Calculated properties

According to PBEsol+SOC, the (001) surface of rock-salt BaSe (Fm-3m) (9.8 Å film) has an E_vac − E_VBM of 4.10 eV. When BaSe (cubic, Fm-3m) is measured, the ionisation energy is 4.7 eV (298 K, photoelectric threshold). According to SevenNet-0 (machine-learned potential), ordered In0.2Ga0.4Al0.4Sb(11-20) surface (R3m) (film thickness 8.9 Å) has a γ_surf of 0.37 J/m2.